Simulation summary

1. intermetallic Ca₃Pd₇In₂ (No. 166): r²SCAN reflectance (450 nm) 55 %, reflectance (550 nm) 60 %, reflectance (633 nm) 59 %, reflectance (650 nm) 60 %
2. intermetallic Lu₃Ir₃Ga₈ (No. 71): r²SCAN reflectance (450 nm) 48 %, reflectance (550 nm) 51 %, reflectance (633 nm) 49 %, reflectance (650 nm) 48 %